compound & symmetry & case & theory & remark & result \\
\hline
diamond cubic Si & Fd-3m & Bi on Si's site next to Se on Si's site, charge 0, spin 1/2, about C3v symmetry, nucleus: Si with 4 Si at 2.35 to 2.36 Å, 3.85 Å from the atom with the most spin, mean of 3 alike & r²SCAN on HSE06 geometries & probably depends on the cell's size; the isotropic part lacks core polarization & isotropic ²⁹Si hyperfine coupling a -12.8 MHz; axial ²⁹Si hyperfine coupling b (A∥ = a + 2b) -0.88 MHz \\
amorphous In-Ga-Zn oxide (In:Ga:Zn = 1:1:2) & - & Ga atom (bonded to 4 O; 3.18 Å from the defect) at an O vacancy holding one H (charge -1; as H on metal; the missing O was bonded to 1 In, 1 Ga and 1 Zn; nearest metals Ga at 1.7 Å, In at 2.2 Å, Zn at 2.4 Å, Zn at 3.1 Å and Zn at 3.2 Å) & r²SCAN & not checked against measurements; a learned potential made the glass; it may ionize in a larger cell; metals trap two of the electrons, and in HSE06 such forms are almost never as stable as charge +1; without the cell's charged background, about 0.2 eV higher per unit of positive charge; with the core hole its sign may differ & initial-state Ga 1s binding-energy shift (relative to its element's mean in the defect-free film) -0.46 eV; initial-state Ga 1s binding-energy shift (relative to the same atom without the defect) -0.17 eV \\
a-SiO2 (4.1 OH/nm²) & - & band of the bend of OH bonded to Si (mixed with the antisymmetric Si-O stretch of OH bonded to Si; the 3rd highest in wavenumber of 3 such; one mode per cell) at the reacting site after the step (O)2Hf(NEtMe)2* + H2O → (O)2Hf(NEtMe)(OH)* + HNEtMe (earlier: Hf(NEtMe)4 binds at O-H and loses NEtMe as HNEtMe, then the grafted group loses NEtMe as HNEtMe to another O-H), A_cell = 1.5 nm² & PBEsol & not checked against measurements; one small patch, and a learned potential made the glass; the product may have lower forms & infrared intensity (per cell, field normal to the surface) 2.2 km/mol \\
diffusion of O_i along the (011) twin interface in TiSi2 (Strukturbericht C54) & - & in the a<b<c setting & PBEsol & not checked against measurements & segregation energy from the same defect in bulk TiSi2 (negative if bound) -0.72 eV \\
isolated Bi adatom on Au(111) & - & - & transition-state theory on r²SCAN+rVV10 & this method missed its lab check on barriers & rate per path of hopping in the easiest direction (25 °C) 1.6e+09 s⁻¹; rate per path of hopping in the easiest direction (100 °C) 6.4e+09 s⁻¹; rate per path of hopping in the easiest direction (250 °C) 3.2e+10 s⁻¹; rate per path of hopping in the easiest direction (400 °C) 7.8e+10 s⁻¹ \\
cubic CaF2 & #225 & Ti_i, in the lowest-energy configuration along its migration path & PBEsol & the supercell may bias an open shell's anisotropy; not checked against measurements & isotropic principal value of the elastic dipole (positive if it expands the crystal) (charge +2, Fermi level at the valence band top) 9.0 eV \\
RuO4 adsorbed on hydroxylated monoclinic HfO2(001) with 7.6 × 10¹⁴ bridging OH per cm² & - & 0.95 intact molecules per nm² & RPBE-D3//r²SCAN+rVV10 & not checked against measurements & adsorption energy (negative if bound) -0.41 eV \\
Y/β-Si3N4(0001) (single adatom, clean surface) & - & - & r²SCAN+rVV10 & this method missed its lab check on barriers; the adatom is metastable, as it's lower once it enters or rearranges the surface; it may sink or react before it hops; the surface is metastable, as it has a lower form & hopping diffusion barrier in the easiest direction 2.326 eV \\